Simulation summary

| compound | space group | case | functional | remark | result |
|---|---|---|---|---|---|
| hydroxylated anatase TiO$_{2}$(001) slab with 4.7 terminally bound OH per nm² of surface | - | Zr atom (in Cl3Zr; bonded to 3 Cl, and to 2 O of the surface) of the adsorbed product of the step O-H* + ZrCl4 → O-ZrCl3* + HCl, coverage 0.78 × 10¹⁴ cm⁻² | PBEsol ΔSCF on r²SCAN+rVV10 geometries | not checked against measurements; the real surface's full reconstruction is left out; the product may have lower forms; less sure for a transition metal in a compound | Zr 3d5/2 binding energy shift relative to Zr bonded to 4 Cl in gas-phase ZrCl$_{4}$ -1.72 eV |
| SiF$_{4}$ adsorbed on Si-terminated IrSi(011) (axes b < a < c) carrying 5.1 preadsorbed Cl per nm² | - | simulation cell of 1.57 nm² in the surface plane | r²SCAN+rVV10//rev-vdW-DF2 | the same calculation in rev-vdW-DF2 missed its lab check on clean surfaces | binding energy to the surface (negative if bound) -0.30 eV; ΔΔE_ads vs. clean surface (positive = weaker binding) 0.03 eV |
| amorphous In-Ga-Zn oxide (In:Ga:Zn = 1:3:6) | - | Ga atom (bonded to 4 O; 1.60 Å from the defect) at an O vacancy (charge +2; the missing O was bonded to 2 Ga and 1 Zn; nearest metals Ga at 1.6 Å, Ga at 2.0 Å, Zn at 2.4 Å, Ga at 3.3 Å and Zn at 3.3 Å) | DFT-r2SCAN | such values missed their lab check; a learned potential made the glass; includes a lasting rearrangement of the glass; the sign means little, as η is near 1 | ⁷¹Ga C_Q -13.9 MHz; asymmetry parameter η of the electric field gradient tensor 0.99 |
| atomic hydrogen on Rh(211) at a preadsorbed hfac coverage of 2.2 nm⁻² | - | 1.78 nm² cell, hfac: hexafluoroacetylacetonate | optB88-vdW//rev-vdW-DF2 | the same calculation in rev-vdW-DF2 missed its lab check on clean surfaces; the layer rearranges into a lower form than its reference; the search may have missed a lower arrangement of the layer | E$_{f}$ [reference species: H$_{2}$(g)] -0.40 eV |
| SiO$_{2}$(101) (α-cristobalite, 4.9 single silanols/nm²) | - | band of the N-C stretch of CH3 bonded to N (one mode per cell) at the reacting site after the step O-HfCl3* + MeNH2 → O-HfCl2(NHMe)* + HCl (earlier: HfCl4 binds at O-H and loses Cl as HCl), lateral cell size 1.6 nm² | rev-vdW-DF2 | not checked against measurements; the product may have lower forms | surface-normal component of the infrared intensity per cell 64 km/mol |
| gaseous TiCl4(thf) | - | name: tetrachloro(tetrahydrofuran)titanium | ωB97X-D3(BJ) | - | shortest center-to-ligand Ti-Cl distance 2.187 angstrom; longest Ti(center)–Cl(ligand) distance 2.212 angstrom; internuclear separation R(Ti–O) 2.208 angstrom; smallest angle subtended at titanium by two bonded chlorine atoms 96 degrees; largest chlorine–titanium–chlorine bond angle 119 degrees; smallest ∠(Cl–Ti–O) 83 degrees |
| surface reaction SiBrCl(ads) → SiBr(ads) + Cl(ads) on ScSi(010) with mixed Sc/Si termination (c < a < b) | - | - | r²SCAN+rVV10//rev-vdW-DF2 | not checked against measurements; an adsorbate has partly split | reaction energy E$_{rxn}$, non-interacting separate adsorbates -1.45 eV |
| Mn at a Ni site of the [1-10] Σ9 (221) symmetric tilt grain boundary in NiAl with the CsCl structure | - | 1 solute atom per 0.74 nm² | DFT-PBEsol | not checked against measurements; the cut leaves faces that lie above the crystal's plain ones | Rice-Wang ΔW$_{sep}$ per solute, most favorable free-surface site on either side of the fracture (< 0 embrittling) -0.08 eV |
| P21/c monoclinic phase of Hf$_{0.5}$Zr$_{0.5}$O$_{2}$ with Al dopants on 6.25% of cation sites and P co-dopants on 6.25% | - | zero stress, one Hf$_{14}$Zr$_{14}$Al$_{2}$P$_{2}$O$_{64}$ special quasirandom structure (SQS) | HSE06 on r²SCAN+rVV10 geometries | not checked against measurements; a more distorted form of the stress-free monoclinic phase is lower | energy above the polar orthorhombic phase (Pca2_1) -74.4 meV per formula unit |
| reaction Co(iPr-amd)2* → Co(CH3CH(CH3)NC(CH3)NC(CH3)CH3)(iPr-amd)* + H* on Co/Si-terminated CoSi(100) precovered with 1.9 N(CH3)2 per nm² | - | 1.56 nm² cell, iPr-amd: N,N'-diisopropylacetamidinate | rev-vdW-DF2 | the barrier may be far too high, as the path may not begin at the reactant's lowest pose | r(C···H) of the scissile bond in the transition structure 1.51 angstrom; imaginary frequency of the transition state (magnitude, rigid slab) 776 1/cm; total net Bader charge of the adsorbed species in the TS geometry -1.64 e; ZPVE correction to the forward barrier height -0.17 eV |
| amorphous 2:1:1 indium-gallium-zinc oxide | - | In atom (with a share of the trapped electrons; neighbours O at 2.19, 2.23, 2.25 and 2.26 Å; nearest metal Ga at 2.61 Å; 1.61 Å from the defect) at an O vacancy (charge 0; the missing O was bonded to 1 In and 2 Ga; nearest metals In at 1.6 Å, Ga at 1.7 Å, Ga at 2.2 Å, Zn at 3.4 Å and Zn at 3.5 Å) | r²SCAN ΔSCF | not checked against measurements; a learned potential made the glass | In 3d binding energy relative to the average for indium in the defect-free film -0.08 eV |
| reaction Ti(CH3)Cl3* → TiCl3* + CH3* on Al-terminated γ-TiAl(110) precovered with 8.8 H per nm² | - | simulation cell of 1.37 nm² in the surface plane | r²SCAN+rVV10//rev-vdW-DF2 | the same calculation in rev-vdW-DF2 missed its lab check on clean surfaces' barriers; the energy of spin polarization is rev-vdW-DF2's; the slab's lower magnetic state isn't used | E$_{a}$ from the adsorbed reactant 0.92 eV; transition-state level on the energy profile, with the gas-phase reactant as zero -1.62 eV; E$_{TS}$(covered) − E$_{TS}$(clean), both relative to the gas phase 0.13 eV |
| HfO$_{2}$(-111) (monoclinic, fluorinated, F coverage 18.3 nm⁻²) | - | surface Hf atom (bonded to 3 O and 4 F, and to I of the adsorbate; 2.3 Å below the adsorbate-free surface's top heavy atom) beside intact adsorbed HfI4, coverage 0.76 × 10¹⁴ cm⁻² | r²SCAN ΔSCF on r²SCAN+rVV10 geometries | its lab check passed, but had no case like this; the surface is metastable, as it has a lower form; at best metastable, as a reacted form is lower; a bond of the surface opens; less sure for a transition metal in a compound | initial-state Hf 4f7/2 chemical shift referenced to the substrate signal 0.89 eV |
| amorphous In-Zn mixed oxide with a molar In-to-Zn ratio of 1:1 | - | O atom (bonded to 3 In; 3.56 Å from the defect) at an O vacancy (charge 0; the missing O was bonded to 3 In and 1 Zn; nearest metals Zn at 1.6 Å, In at 2.0 Å, In at 2.0 Å, In at 2.9 Å and In at 3.1 Å) | DFT-r2SCAN | not checked against measurements; a learned potential made the glass; with the core hole its sign may differ | ΔE$_{B}$(O 1s, initial state) with respect to the pristine-film O average -0.12 eV; initial-state contribution to the O 1s binding energy shift, referenced to the same atom with no defect present 0.00 eV |
| GaN | - | nearest-neighbor Sn$_{Ga}$–Mn$_{Ga}$ pair, total magnetization (μB): 4 for q = +1, 5 for q = 0 | DD-r²SCAN | - | (+/0) CTL above the VBM 1.37 eV; (+/0) CTL below the CBM 2.32 eV |
| substitutional Nb at the Ti site 4.0 Å below the Al-terminated Al$_{3}$Ti(110) surface | - | - | BEEF-vdW on rescaled rev-vdW-DF2 geometries | the same calculation in rev-vdW-DF2 missed its lab check on pure metals | Nb-for-Ti substitution energy vs. solid niobium and titanium -0.11 eV |
| Ge-Si bond oxidation by H$_{2}$O$_{2}$ + F⁻ (aqueous, SiGe cluster model GeH$_{2}$(OH)-SiH$_{3}$) | - | 1 mol dm⁻³ preassociated etchant, 3 further water molecules treated explicitly, oxidation in more than one elementary step | ωB97M-V/C-PCM//B3LYP-D4 | this method missed its lab check | Gibbs free energy of association of the separated reactants into the reactant complex at 25 °C 15.9 kJ/mol; free energy of activation from the separated reactants to the first transition state at 25 °C (Si–O bond formation with 2 hydrogen transfers) 64.8 kJ/mol; ΔG(INT) vs. separated reactants (bond intact, 25 °C) 47.0 kJ/mol; Gibbs energy of the second transition state relative to the separated reactants (Ge-O forms, Ge-Si breaks and O-O breaks, 25 °C) 67.8 kJ/mol; Gibbs free energy change from the separated reactants to the product complex at 25 °C -430.7 kJ/mol |
| SiH$_{3}$SiH adsorbed on the NiSi (010) facet terminated by nickel and silicon (b axis shortest, c axis longest) | - | - | r²SCAN+rVV10//rev-vdW-DF2 | the same calculation in rev-vdW-DF2 missed its lab check | ΔE$_{form}$ (ref. SiH$_{4}$(g) and H$_{2}$(g)) -1.94 eV |
| HfZrO4 | Cmmm | Cr on Zr's site, with the pure elements as reservoirs | r²SCAN with HSE06 band edges | not checked against measurements | defect formation energy at mid-gap 4.66 eV; preferred defect charge q with the electron chemical potential at mid-gap -1 e |
| W | - | single vacancy complexed with a substitutional vanadium impurity, ground-state configuration along the migration path | DFT-PBEsol | a rival form or path lies close; this method missed its lab check | algebraically smallest eigenvalue of P$_{ij}$, the elastic dipole tensor (positive if the crystal expands) -16.3 eV; intermediate principal elastic dipole component (sign convention: positive = expansive) -16.2 eV; largest eigenvalue of the defect force-dipole tensor (positive when the defect expands the lattice) -15.8 eV |
| zinc-blende InP | F-43m | N on P's site next to a vacancy of P, in its lowest form at each charge | DFT-HSE06 | - | lowest principal value of the force dipole tensor at defect charge q = +3, Fermi level at the top of the valence band (positive when it dilates the crystal) -0.3 eV; intermediate principal component of the defect elastic dipole in charge state +3, Fermi energy at the valence-band maximum, positive for a defect that expands the host 0.3 eV; P$_{max}$(q = +3, E$_{F}$ = E$_{VBM}$), largest eigenvalue of the elastic dipole tensor (positive = expansion) 4.3 eV |
| Ru(CH3C(CH)C(CH2)CH3) adsorbed on Ru/Si-terminated CsCl-type RuSi(110) precovered with 14.4 Si per nm² | - | simulation cell of 0.97 nm² in the surface plane | r²SCAN+rVV10//rev-vdW-DF2 | the same calculation in rev-vdW-DF2 missed its lab check on clean surfaces; the surface itself rearranges; an adsorbed state may be short-lived; it binds differently on the clean surface | ΔΔE_ads vs. clean surface (positive = weaker binding) -1.37 eV |
| AlN | - | nearest-neighbor H$_{i}$–Be$_{Al}$ pair, total magnetization (μB): 1 for q = -1, 0 for q = -2 | HISS | one charge is never the lowest (negative U); the pair isn't bound at some charges; such barriers missed their lab check, and real ones can be far lower | electron capture barrier E$_{b}$ (classical, CCD, initial charge state q = -1) 0.29 eV; Marcus electron-capture barrier, q = -1 0.44 eV; ΔE$_{b}$ for h⁺ capture (Marcus), initial charge state -2 0.47 eV |
| tetragonal (P42/nmc) ZrO2 with Sc on 12.5% of the cation sites and compensating vacancies on 3.12% of the O sites | - | clamped to the polar phase's (001) plane at 0% biaxial strain, in its own lowest orientation, one quasi-random Zr28Sc4O62 cell | DFT-r2SCAN | the same calculation in r2SCAN+rVV10 missed its lab check | ΔE vs. polar Pca21 film -2.0 meV per formula unit |